Computed values

We ran r²SCANh on ordered CaCd0.5Zn0.5Ti2O6 [Pmmn] and found that its optical dielectric constant is 5.56, its wavenumber of the lowest optical phonon at the Γ point is -122 cm^-1 and its top of the phonon spectrum at Γ with the LO–TO correction applied is 831 cm^-1. We ran r²SCANh on ordered CuSn0.5Si0.5S2 [P3121] and found that its optical dielectric constant is 7.36, its wavenumber of the lowest optical phonon at the Γ point is 38 cm^-1 and its top of the phonon spectrum at Γ with the LO–TO correction applied is 548 cm^-1. When Hf2(CN2)N2 [P-3m1] is calculated with r2SCAN meta-GGA, the optical dielectric constant is 5.95, the wavenumber of the lowest optical phonon at the Γ point is 116 cm^-1 and the top of the phonon spectrum at Γ with the LO–TO correction applied is 2238 cm^-1. When K2NaSbSeS3 [Cm] is calculated with r2SCAN meta-GGA, the optical dielectric constant is 4.14. We ran HSEsol on chalcopyrite Ga0.5Al0.5As [I-42d] and found that its optical dielectric constant is 9.39, its wavenumber of the lowest optical phonon at the Γ point is 89 cm^-1 and its top of the phonon spectrum at Γ with the LO–TO correction applied is 386 cm^-1. We ran r²SCANh on In2AlP3 [P3m1] and found that its optical dielectric constant is 8.24, its wavenumber of the lowest optical phonon at the Γ point is 53 cm^-1 and its top of the phonon spectrum at Γ with the LO–TO correction applied is 462 cm^-1. We ran r²SCANh on In2Po2O7 [Fd-3m] and found that its optical dielectric constant is 5.91, its wavenumber of the lowest optical phonon at the Γ point is -112 cm^-1 and its top of the phonon spectrum at Γ with the LO–TO correction applied is 622 cm^-1. When Li2O2 [P-6m2] is calculated with r2SCAN meta-GGA, the optical dielectric constant is 2.75, the lowest optic-mode frequency ω_opt,min is 253 cm^-1, the top of the phonon spectrum at Γ with the LO–TO correction applied is 828 cm^-1 and the polar coupling factor 1/ε(∞) − 1/ε(0) is 0.258.